Simulation summary

| Crystal | Case | Functional | Remark | Electric quadrupole interaction constant C_Q(⁶⁷Zn) [MHz] |
|---|---|---|---|---|
| InGaZnO₄ (amorphous) | Zn atom (bonded to 4 O; 3.82 Å from the defect) at an O vacancy (charge +2; the missing O was bonded to 3 In and 1 Zn; nearest metals In at 2.2 Å, Zn at 2.3 Å, In at 2.4 Å, In at 2.6 Å and Ga at 3.1 Å) | HSE06 on r²SCAN geometries | such values missed their lab check; a learned potential made the glass | -20.6 |